Calculated properties

DD-r2SCAN gives N on O's site in MgO in Fm-3m (net spin 1 μB at charge +4 and 0 μB at charge +3) (remark: it has rearranged away from the named sites; an unsure charge correction) a (+4/+3) thermodynamic transition level above the valence band edge of 1.29 eV and a (+4/+3) thermodynamic transition level below the conduction band edge of 7.34 eV.

dielectric-dependent range-separated hybrid r2SCAN gives Ti_Mo in free-standing monolayer 2H-MoS₂ under 2% biaxial compressive strain (remark: such values missed their lab check) a (−1/−2) thermodynamic transition level above the valence band edge of 2.11 eV, a (−1/−2) thermodynamic transition level below the conduction band edge of 0.90 eV and a charge-state transition energy E(-1/-2) on the absolute vacuum scale of -4.46 eV.

r2SCAN with HSE06 band edges gives Niᵢ in monoclinic Al₇BN₈ in Cm (ordered phase of the alloy) (remark: a lower state may be missing; less sure for a partly filled d or f shell; the carriers may be the host's own; a charge may not be stable; the host's gap may be too narrow) a (0/−1) thermodynamic transition level above the valence band edge of 4.86 eV and a (0/−1) thermodynamic transition level below the conduction band edge of 0.22 eV.

hybrid DFT (HSE06) predicts that Os_Cd in CdTe (overall spin moment 2 μB when the defect charge is 0, 3 μB when it is -1) (remark: the spin is unsure) has a (0/−1) thermodynamic transition level above the valence band edge of 1.35 eV and a (0/−1) thermodynamic transition level below the conduction band edge of 0.17 eV.

r2SCAN+rVV10 with HSE06 band edges gives Rh on Mg's site in MgZnSe2 in P-4m2 (an ordered alloy) (remark: less sure for a partly filled d or f shell; a charge may not be stable; the host's gap may be too narrow) a (+2/+1) thermodynamic transition level above the valence band edge of 0.30 eV and a (+2/+1) thermodynamic transition level below the conduction band edge of 2.64 eV.

HISS gives Ti on Si's site next to a vacancy of N in β-Si3N4 in P63/m (on the N site with 3 Si neighbours at a mean 1.74 Å, net spin 1 μB at charge -2 and 2 μB at charge -3) (remark: the spin is unsure; this method missed its lab check) a (−2/−3) thermodynamic transition level above the valence band edge of 6.15 eV and a (−2/−3) thermodynamic transition level below the conduction band edge of 0.48 eV.

HISS gives a Li_Zn-Al_Zn pair in monoclinic InGaZnO₄ in P2/m (ordered-cation model, N↑ − N↓ equivalent to 1 μB at q = +1 and 0 μB at q = 0) (remark: this method missed its lab check) a (+1/0) thermodynamic transition level above the valence band edge of 0.80 eV and a (+1/0) thermodynamic transition level below the conduction band edge of 3.24 eV.

hybrid DFT (HSE06) gives Hᵢ in AlAs (overall spin moment 1 μB when the defect charge is 0, 0 μB when it is -1) (remark: one charge is never the lowest (negative U)) a (0/−1) thermodynamic transition level above the valence band edge of 0.47 eV and a (0/−1) thermodynamic transition level below the conduction band edge of 1.62 eV.

hybrid DFT (HSE06) predicts that Si_O in rhombohedral LaAlO₃ in R3̄c (remark: not converged with the cell's size; r2SCAN misplaces the host's 4f levels; the host's gap may be too narrow) has a (0/−2) thermodynamic transition level above the valence band edge of 4.13 eV and a (0/−2) thermodynamic transition level below the conduction band edge of 1.34 eV.

hybrid DFT (HSE06) gives B_Se in ZnSe (remark: the host's gap may be too narrow) a (+3/0) thermodynamic transition level above the valence band edge of 0.78 eV and a (+3/0) thermodynamic transition level below the conduction band edge of 1.64 eV.

DD-RSH-CAM gives Au on As's site in monoclinic As2Se3 in P21/c (on the 4e site with 3 Se neighbours at a mean 2.43 Å) (remark: spin-orbit coupling matters here, and is left out; less sure for a partly filled d or f shell; a lower state may be missing) a (+2/0) thermodynamic transition level above the valence band edge of 0.59 eV, a (+2/0) thermodynamic transition level below the conduction band edge of 1.56 eV, a (0/−1) thermodynamic transition level above the valence band edge of 0.84 eV and a (0/−1) thermodynamic transition level below the conduction band edge of 1.32 eV.

PBEsol on r2SCAN geometries predicts that an extra Sn atom in amorphous SiOCN with 11% H (mean over cells' lowest sites) (remark: not checked against measurements; the glass is a bond-switching model) has a (+2/0) thermodynamic transition level above the valence band edge of 1.27 eV.